At the hybrid DFT (HSE06) level, In6Ga2As4SbP3 (Fmm2, #42) (remark: doubtful: it includes the strain energy of another functional's geometry) shows an In3GaAs2Sb2–In3GaAs2P2 mixing energy (Pmm2 endmembers as reference) of 4.914 meV atom⁻¹.